Computed values

RPA, on RPBE's structures run on (111)-oriented ZrNi2Rh surface (space group P4/mmm) finished: E_ads(H) from the RPA = -0.82 eV
RPA, on RPBE's structures run on Pt5Sn2 (space group P4/mmm), (001) surface, sites: 1 finished: E_ads(H) from the RPA = -0.46 eV
RPA, on RPBE's structures run on (100)-oriented monoclinic CoSb2 surface, sites: 1 finished: E_ads(H) from the RPA = -0.07 eV, E_ads(S) from the RPA = -0.37 eV, hydrogen adsorption energy minus sulfur adsorption energy within the random-phase approximation (RPA) = 0.31 eV
RPA, on RPBE's structures run on CuGeAsTe (space group R3m), (11-20) surface, sites: 1 (remark: relaxed again to a volume 9% larger than its try's) finished: E_ads(H) from the RPA = -0.26 eV
RPA, on RPBE's structures run on Pd3AuBi8 (space group R-3), (10-11) surface finished: E_ads(H) from the RPA = 0.47 eV, RPA adsorption energy of CO = -0.14 eV, atomic hydrogen adsorption energy minus CO adsorption energy within the random-phase approximation (RPA) = 0.61 eV
RPA, on RPBE's structures run on Zr3ZnO (space group Cmcm), (001) surface, sites: 1 finished: E_ads(H) from the RPA = -1.37 eV
RPA, on RPBE's structures run on (10-11)-oriented MnPdGe surface (space group P-62m) finished: E_ads(H) from the RPA = -0.14 eV
RPA, on RPBE's structures run on Fe8Al (space group I4/mmm), (110) surface, sites: 1 finished: E_ads(H) from the RPA = -0.52 eV, E_ads(N) from the RPA = -0.03 eV, hydrogen adsorption energy minus nitrogen adsorption energy within the random-phase approximation (RPA) = -0.49 eV
RPA, on RPBE's structures run on (001)-oriented Ca3YPd4 surface (space group P4/mmm) finished: E_ads(H) from the RPA = -0.35 eV, RPA adsorption energy of CO = -0.89 eV, atomic hydrogen adsorption energy minus CO adsorption energy within the random-phase approximation (RPA) = 0.54 eV
RPA, on RPBE's structures run on (010)-oriented ScNiAl2 surface (space group Cmcm) finished: E_ads(H) from the RPA = -0.45 eV, RPA adsorption energy of CO = -1.36 eV, atomic hydrogen adsorption energy minus CO adsorption energy within the random-phase approximation (RPA) = 0.91 eV
RPA, on RPBE's structures run on Pd3Te8 (space group R-3), (10-11) surface, sites: 1 finished: E_ads(H) from the RPA = 0.41 eV
the study of adsorption in the RPA (on RPBE's orbitals and r²SCAN+rVV10's structures) run on (110)-oriented In2SnSe surface (space group I-42d), sites: 1 finished: E_ads(H) from the RPA = 0.63 eV
RPA, on RPBE's structures run on Ca3Pd4Ge4 (space group Immm), (100) surface, sites: 1 finished: E_ads(H) from the RPA = -0.26 eV
RPA, on RPBE's structures run on Ta3GaC2 (space group P63/mmc), (0001) surface, sites: 1 finished: E_ads(H) from the RPA = -1.30 eV, E_ads(N) from the RPA = -2.11 eV, hydrogen adsorption energy minus nitrogen adsorption energy within the random-phase approximation (RPA) = 0.82 eV
RPA, on RPBE's structures run on (111)-oriented L12 VPd3 surface, sites: 1 finished: E_ads(H) from the RPA = -0.56 eV
RPA, on RPBE's structures run on (111)-oriented L12 Ni3Pt surface (space group Pm-3m) finished: E_ads(H) from the RPA = -0.45 eV
RPA, on RPBE's structures run on (10-10)-oriented LaAg2Al3 surface (space group P6/mmm) finished: E_ads(H) from the RPA = -0.52 eV
RPA, on RPBE's structures run on (10-10)-oriented DyNiZn surface (space group P-62m) finished: E_ads(H) from the RPA = -0.72 eV, RPA adsorption energy of CO = -2.05 eV, atomic hydrogen adsorption energy minus CO adsorption energy within the random-phase approximation (RPA) = 1.33 eV
RPA, on RPBE's structures run on Hf5Ga2C3 (space group R-3m), (0001) surface, sites: 1 finished: E_ads(H) from the RPA = -1.35 eV
RPA, on RPBE's structures run on (10-10)-oriented Mg2Zr3Pd3 surface (space group P63/mcm) finished: E_ads(H) from the RPA = -0.41 eV, RPA adsorption energy of CO = -1.34 eV, atomic hydrogen adsorption energy minus CO adsorption energy within the random-phase approximation (RPA) = 0.93 eV
RPA, on RPBE's structures run on (001)-oriented Ta4MoC4 surface (space group I4/m), sites: 1 finished: E_ads(H) from the RPA = -0.43 eV
RPA, on RPBE's structures run on Ni3Ga (space group Pm-3m), (111) surface, sites: 1 finished: E_ads(H) from the RPA = -0.58 eV